Compound & Space group & System & Functional & avg. 1NN radial relaxation around the defect (+ outward, − inward) [Å] & Maximum host-atom displacement [Å] \\
\hline
Rh2P & Fm-3m & neutral P-on-Rh antisite, 24-atom cell & DFT-PBE & 0.113 & 0.113 \\
InSc$_{2}$YN$_{4}$ & I$\bar{4}$m2, #119 & neutral Sc vacancy (V$_{\mathrm{Sc}}$) (site 2 of 2), 32 atoms per supercell & DFT-PBE & 0.186 & 0.223 \\
GaAl5N6 & P31m & neutral N vacancy (site 1 of 3), 36-atom cell & DFT-PBE & -0.022 & 0.036 \\
MoCaBa$_{2}$O$_{6}$ & I4/m, #87 & neutral Ba vacancy (V$_{\mathrm{Ba}}$), 30 atoms per supercell & DFT-r2SCAN & 0.100 & 0.321 \\
ordered Mg$_{0.5}$Zn$_{0.5}$O & P3m1, #156 & neutral antisite Mg on the Zn sublattice (Mg$_{\mathrm{Zn}}$) (site 1 of 3), 36 atoms per supercell & DFT-PBE & -0.021 & 0.049 \\
cesium iodate & R3m, #160 & neutral O vacancy (V$_{\mathrm{O}}$), 35 atoms per supercell & DFT-r2SCAN & -0.158 & 0.213 \\
beta-tin silicon & I4$_{1}$/amd, #141 & neutral monovacancy (V$_{\mathrm{Si}}$), 32 atoms per supercell & DFT-PBEsol & 0.027 & 0.104 \\
GeSi7 & R3 & neutral Si-on-Ge antisite, 32-atom cell & DFT-PBEsol & -0.049 & 0.062 \\